compound, symmetry, case, theory, remark, result
MoHCp(CO)3 adsorbed on Mo(110), -, -, optB88-vdW//rev-vdW-DF2, "the same calculation in rev-vdW-DF2 missed its lab check; some starts fell apart, so it may be short-lived", "surface binding energy of the adsorbate, E_b (negative if bound) -5.23 eV; energy of formation from Mo(s), CH4(g), H2O(g) and H2(g) 5.82 eV"
TiAl (titanium aluminide), P4/mmm, "S bound to the Ti vacancy, vacancy creation plus S insertion beside 4 Ti and 8 Al, H2S dissociating to supply S and give off H2, removed Ti at the pure element's chemical potential", DFT (r2SCAN), "not checked against measurements; run without spin, though r2SCAN would give the crystal moments", solution energy E_sol excluding zero-point energy 0.51 eV; dissolution energy including zero-point vibrational energy 0.41 eV
wet-etch step in which aqueous F⁻ breaks the Ge-Si bond of the SiGe cluster model Ge(SiH3)(OH)2-SiH3, -, "2 additional explicit water molecules, 1 M etchant, associative mechanism", PBE0-D3(BJ)/SMD//B3LYP-D4, this method missed its lab check, "reactant-complex free energy at 25 °C, referenced to the free reactants 4.6 kJ mol⁻¹; free energy of the Ge–F bond-forming transition state TS1 relative to the isolated reactants at 25 °C 34.8 kJ mol⁻¹; ΔG of the first intermediate (adduct) vs. separated reactants at 25 °C 30.6 kJ mol⁻¹; ΔG‡(TS2) with respect to the separated reactants for Ge–Si bond scission at 25 °C 108.5 kJ mol⁻¹; ΔG(IM2) relative to isolated reactants (bond cleaved, new group on central atom, T = 25 °C) 102.3 kJ mol⁻¹; TS3 free energy referenced to the free reactants (H transfer, 25 °C) 103.9 kJ mol⁻¹"
(001) slab in vacuum with 6 cation layers cleaved from bulk θ-Al2O3 (space group C2/m), -, "planes indexed in a 11.8 × 2.9 × 5.6 Å lattice, strained by +2% along both in-plane axes, bare surfaces", one-shot HSE06 on r2SCAN+rVV10 orbitals and geometries, not checked against measurements; the k-mesh can miss a band edge, IP (average of both sides) 9.21 eV; electron affinity E_vac − E_C (avg. of both sides) 4.28 eV; calculated energy band gap (counting any surface states) 4.92 eV
diamond cubic Si, Fd-3m, "interstitial H next to interstitial O, charge 0, spin 1/2, about Cs symmetry, nucleus: Si with 4 Si at 2.35 to 2.36 Å, 3.51 Å from the atom with the most spin, mean of 2 alike", hybrid DFT (HSE06), this charge is never the stable one; probably depends on the cell's size; the isotropic part lacks core polarization, ²⁹Si A-tensor principal component of least magnitude -22.4 MHz; ²⁹Si A-tensor principal component of second-largest magnitude -24.6 MHz; ²⁹Si A-tensor eigenvalue of greatest magnitude -26.6 MHz
a free-standing (001) film of 4 cation layers cut from polar orthorhombic (Pca21) ZrO2, -, "polar axis c, with 1 × (OH⁻ added on the positive face and H⁺ added on the negative face) per 27 Å² cell", r2SCAN on r2SCAN+rVV10 geometries, "not checked against measurements; rough, as the bare film leaves this phase", "ΔE_rxn per pair of charges added to the faces (clean-slab reference, H2O consumed, exothermic if negative) -0.774 eV"
vitreous AlN, -, "reaction Al-N + H2 → Al-H + H-N of one molecule with one Al-N bond, at one 1.79 Å bond selected for low product energy, attacked Al coordinated by 4 N, leaving N by 3 Al, Al–N–Al angles of 107° and 136° to the breaking bond", r2SCAN on r2SCAN+rVV10 geometries, not checked against measurements; a learned potential made the glass; the search is unsure in glasses with a metal, insertion energy of the intact molecule from the gas phase to a site beside the bond in the empty glass 1.34 eV
model 2 of an amorphous SiO2 film on amorphous InGaZnO4, -, Si atom (bonded to 3 O at 1.61 to 1.62 Å and 1 N at 1.69 Å; bonded to the added N; 5.2 Å into the amorphous SiO2 from the interface) at an O vacancy with added NH (charge 0; 6.3 Å into the amorphous SiO2 from the interface) in a stack, r2SCAN ΔSCF on HSE06 geometries, atoms' shifts narrowly missed their lab check; one small model of the interface; the frozen core made Si's shifts 12% too large in test molecules, ΔE_B(Si 2p) referenced to the average line position inside the a-SiO2 layer without the defect -0.41 eV
MoSi2, I4/mmm, "free-standing 1.26 nm diameter [100] nanowire, 30 atoms per repeat, as Mo10Si20, 300 K, current along the wire", PBEsol + non-self-consistent spin-orbit coupling on rescaled r2SCAN geometries, not checked against measurements, ballistic conductance at -0.2 eV relative to the Fermi level 7.87 G₀; ballistic conductance at -0.1 eV relative to the Fermi level 6.86 G₀; ballistic conductance at +0.1 eV relative to the Fermi level 6.62 G₀; ballistic conductance at +0.2 eV relative to the Fermi level 6.60 G₀
reaction Ru(chd)(CO)3* + O* → Ru(cyclo[CH2CHCHCHCHCH])(CO)3* + OH* on Ru(0001), -, "chd: 1,3-cyclohexadiene", rev-vdW-DF2, this method puts whole depositions too far uphill, "energy change of the surface reaction, each species adsorbed on its own 0.40 eV"
P21/m AuAl(010) with one adsorbed F atom per cell, -, "160 Å² surface cell, cell with β = 92°", r2SCAN + Boltzmann transport, this method missed its lab check on pure metals; a wider cell would probably scatter more, "fraction of drift momentum lost in surface scattering, 1 - p (0 if specular) 0.283; resistivity increase due to surface scattering times film thickness, per surface, for thick films, averaged over the direction of current flow 5.80 μΩ cm nm; (ρ_film − ρ_0)·t/2 for a thick film with two identical surfaces, j ∥ [100] 7.98 μΩ cm nm; added resistivity times thickness per surface of a thick film (current perpendicular to [100]) 3.61 μΩ cm nm; diffuse scattering cross section per defect 8.0 Å²; defect-induced increase in the resistivity-thickness product, scaled to a defect density of 1 nm⁻² 1.64 μΩ cm nm"
trimethylindium (TMI) on pristine RuAl(110), -, "coverage 1.00 per nm², reacted: split into InCH3 (on Al and Ru) and 2 × CH3 (on Al and Ru), 2 In-C bonds opened", r2SCAN+rVV10, this method missed its lab check; other products may be lower, "reaction energy for chemisorption from the gas, with reaction at the surface (negative = exothermic) -3.69 eV"
Ca-substituted perovskite SrTiO3 (4 Ca on Sr sites per 8 formula units), -, "one quasi-random cell, (001) film at +2% biaxial strain, space group Pm", r2SCAN+rVV10, not checked against measurements; for one orientation of the dopants, largest deviation of O from its ideal lattice site 0.42 Å
the gas-phase ion-pair formation e⁻ + SiF3(dmae) → SiF2(dmae)⁺ + F⁻ + e⁻, -, dmae: 2-dimethylaminoethoxo, ωB97M-V//ωB97X-D3(BJ), not checked against measurements, thermodynamic energy threshold E_thr at 0 K 8.25 eV
*SiHCl → *SiCl + *H over Cu(111), -, -, optB88-vdW//rev-vdW-DF2, the same calculation in rev-vdW-DF2 missed its lab check, forward activation barrier from the adsorbed reactant 0.31 eV
the gas-phase ion-pair formation e⁻ + TeMe2 → TeMe⁻ + CH3⁺ + e⁻, -, -, B2GP-PLYP-D3(BJ)//ωB97X-D3(BJ), not checked against measurements, thermodynamic energy threshold E_thr at 0 K 10.32 eV